With EAM (force field), we obtain for Ti2CuAl3 in #194 (remark: doubtful: it relaxed to a cell whose proportions differ from the given one's by over 8%) an elastic stiffness coefficient c44 of 19.16 GPa, a Poisson's ratio (Voigt–Reuss–Hill average) of 0.362, a vL (polycrystal) of 4.913 km s⁻¹, a transverse elastic wave velocity in the polycrystal of 2.282 km s⁻¹ and a Debye temperature from elastic constants of 303.0 K. Calculations on the (1 1 0) face of Pt5Ge in #12 (8.9 Å slab) with PBEsol yield a surface formation energy of 1.66 J m⁻². With r2SCAN+SOC, we obtain for silicon on the germanium site (4-fold site) in La2Rh4ZnGe3 in #21 (1 in every 9 substituted) an electronic density of states near the Fermi level (within about 0.4 eV) of 0.573 states/eV per atom. Calculations on HfCuAl2 in P4/mmm with r²SCAN yield a lattice constant a of 4.004 Å and a unit cell dimension c of 3.950 Å. With HSE06, we obtain for FePtPdNi in R3m a net magnetization of 1.20 μB/atom. With LDA, we obtain for Sn3Si5C4Ge4 in #8 (remark: doubtful: it includes the strain energy of another functional's geometry) a ΔH_mix relative to Si2CGe (Pmc21) and Sn2CGe (Pmc21) of -29.71 meV per atom. With r2SCAN+D3(BJ)-ATM, we obtain for a neutral missing yttrium atom (site 1 of 2) in Y3Sc2InN6 in #164 (48-atom host supercell) (remark: doubtful: the moment doesn't fit the electron count, so bands are partly filled on this k-mesh) a total spin magnetic moment of the cell of 2.335 Bohr magnetons and a maximum atom-resolved spin moment of 0.351 Bohr magnetons. With HSE06, we obtain for Zr5C3N2 in C2/m an electronic density of states near the Fermi level (within about 0.4 eV) of 0.193 states/eV per atom. Calculations on Ag2Zn3Ga2 in #12 with r²SCAN yield a lattice constant a of 8.597 Å, a unit-cell edge length b of 3.802 Å, a unit cell dimension c of 6.914 Å, a density of 8.107 g/cm³, a ⟨dNN⟩ of 2.664 Å and a β (conventional cell) of 91.84 degrees. Calculations on the (1 1 1) face of body-centered cubic V (12.0 Å slab) with LDA (remark: doubtful: it includes the strain energy of another functional's geometry) yield a surface formation energy of 2.94 J m⁻². Experimentally, V (bcc, Im-3m) has a mean surface energy of 2.5 J/m². With PBEsol, we obtain for titanium on the yttrium site (17-fold site) in Y3Ag3Ga8 in #12 (1 in every 6 substituted) an electronic density of states near the Fermi level (within about 0.4 eV) of 0.370 states/eV per atom, a degree of spin polarisation around EF of 8.52 %, a total spin magnetic moment of the cell of 0.798 Bohr magnetons and a maximum atom-resolved spin moment of 0.575 Bohr magnetons. Calculations on calcium on the scandium site in La2ScAlO6 in #14 (1 in every 4 substituted) with HSE06 yield a computed largest energy gap near the Fermi level of 5.788 eV, a computed energy gap between occupied and unoccupied states of 0.000 eV and a maximum atom-resolved spin moment of 0.107 Bohr magnetons.